Simulation summary

crystal & space group & method & result \\
\hline
BaCaGeS4 & P2_1/m, No. 11 & r²SCAN+rVV10 & electron effective mass along the b axis 0.50 m_0; electron effective mass m* along a direction tilted 4° from the reciprocal axis a* 1.4 m_0; electron effective mass along a direction 4° from [001] 1.6 m_0 \\
Cs$_4$Rb$_3$AgCl$_8$ & C2/m & r²SCAN+rVV10 & electron effective mass along the b axis 0.44 m_0; electron effective mass along a direction 7° from [001] 0.45 m_0; electron effective mass m* along a direction tilted 7° from the reciprocal axis a* 0.52 m_0 \\